First-principles data

formula; system; theory; remark; distance between the attacked Si and the O of the molecule [Å]
amorphous carbon-doped silicon oxide (SiCOH) with a methyl/Si molar ratio of two thirds (represented by Si₂₇C₁₈O₄₅H₅₄); reaction Si-CH3 + CH3OH → Si-OCH3 + CH4 of one molecule with one Si-CH3 bond, product configuration for scission of one 1.83 Å bond selected as typical, originally with 3 O and 1 C on the attacked Si and 3 H and 1 Si on the outgoing C, whose other bonds lay at 108°, 111° and 113° to it; r²SCAN+rVV10; the glass is a bond-switching model; 1.62